Q: What does r²SCAN give for V3O7 in Pmma?
A: The shear modulus is 34 GPa and the modulus of elasticity is 86 GPa.

Q: What does r²SCAN give for BaLaCuZnSi2 in No. 156?
A: The shear modulus is 39 GPa and the modulus of elasticity is 96 GPa.

Task: estimate the r²SCAN result for Bi2Sb3As3O12 in P-1.
Answer: shear modulus 14 GPa and modulus of elasticity 32 GPa

Q: What does r2SCAN+rVV10 give for Co4Ge3Sb6Se3 in No. 148?
A: The shear modulus is 56 GPa and the modulus of elasticity is 140 GPa.

Q: What does r²SCAN give for PtTi8As4Te8 in No. 166?
A: The shear modulus is 38 GPa and the modulus of elasticity is 97 GPa.

Task: estimate the r2SCAN+U result for WSi2O6 in No. 60.
Answer: shear modulus 60 GPa and modulus of elasticity 156 GPa

Task: estimate the r²SCAN result for Rb2Mg3Mo6O16 in No. 164.
Answer: shear modulus 54 GPa and modulus of elasticity 140 GPa

Q: What does r²SCAN give for LaCo2Al9 in No. 191?
A: The shear modulus is 45 GPa and the modulus of elasticity is 115 GPa.

Q: What does r²SCAN give for MnFeAl4 in No. 123 (non-spin-polarized)?
A: The shear modulus is 71 GPa and the modulus of elasticity is 186 GPa.

As measured, W2N (fcc, Fm-3m) has a Young's modulus of 388 GPa (N-deficient film, residual compressive stress 1.78 GPa).
Task: estimate the r²SCAN result for W2N in P63/mmc.
Answer: shear modulus 141 GPa and modulus of elasticity 376 GPa

Q: What does r²SCAN give for LiYO2 in No. 166?
A: The shear modulus is 38 GPa and the modulus of elasticity is 100 GPa.

Task: estimate the PBEsol result for CsRbSc4Hf6N12 in No. 10.
Answer: shear modulus 109 GPa and modulus of elasticity 270 GPa

Task: estimate the r²SCAN result for Zr3Nb2Ga3C in No. 193.
Answer: shear modulus 92 GPa and modulus of elasticity 228 GPa

Q: What does r²SCAN give for LiTb6Mg22 in No. 160?
A: The shear modulus is 22 GPa and the modulus of elasticity is 56 GPa.

Task: estimate the PBEsol result for thallium metaniobate in No. 227.
Answer: shear modulus 78 GPa and modulus of elasticity 196 GPa

Q: What does r2SCAN+rVV10 give for SrLu2Hf4S12 in No. 12?
A: The shear modulus is 26 GPa and the modulus of elasticity is 65 GPa.

Task: estimate the r²SCAN result for LaAuAl6 in No. 123.
Answer: shear modulus 45 GPa and modulus of elasticity 115 GPa

Q: What does r2SCAN+rVV10 give for Mg2Al2Se5 in No. 164?
A: The shear modulus is 22 GPa and the modulus of elasticity is 57 GPa.

Q: What does r2SCAN+rVV10 give for MgAlSbSe in No. 29?
A: The shear modulus is 22 GPa and the modulus of elasticity is 59 GPa.

Task: estimate the r²SCAN result for Sr4Sc13Hf6In5C8O4 in No. 139.
Answer: shear modulus 56 GPa and modulus of elasticity 137 GPa

Task: estimate the r²SCAN result for KNb8O14 in P-3m1.
Answer: shear modulus 107 GPa and modulus of elasticity 275 GPa

Q: What does r²SCAN give for lithium metaantimonate in No. 148?
A: The shear modulus is 27 GPa and the modulus of elasticity is 73 GPa.

Task: estimate the r²SCAN result for Sc2AuGa in No. 225.
Answer: shear modulus 41 GPa and modulus of elasticity 108 GPa

Task: estimate the r²SCAN result for lutetium orthoniobate in No. 141.
Answer: shear modulus 35 GPa and modulus of elasticity 97 GPa

Task: estimate the r²SCAN result for MgNiInTaO6 in No. 146.
Answer: shear modulus 81 GPa and modulus of elasticity 211 GPa

Task: estimate the r²SCAN result for CsSrDySe3 in No. 14.
Answer: shear modulus 22 GPa and modulus of elasticity 56 GPa

Q: What does r2SCAN+rVV10 give for Li2PbTeO6 in No. 34?
A: The shear modulus is 48 GPa and the modulus of elasticity is 123 GPa.

Task: estimate the r²SCAN result for W16Mo15Os in No. 71.
Answer: shear modulus 142 GPa and modulus of elasticity 367 GPa

Q: What does r²SCAN give for Re2Pt4N in No. 194?
A: The shear modulus is 99 GPa and the modulus of elasticity is 269 GPa.

Q: What does r²SCAN give for magnesium diarsenate in No. 15?
A: The shear modulus is 53 GPa and the modulus of elasticity is 137 GPa.

Q: What does r2SCAN+rVV10 give for Hf2Pt2SnGe in I-42d?
A: The shear modulus is 72 GPa and the modulus of elasticity is 189 GPa.

Task: estimate the r2SCAN+rVV10 result for CrB-type YCo.
Answer: shear modulus 32 GPa and modulus of elasticity 83 GPa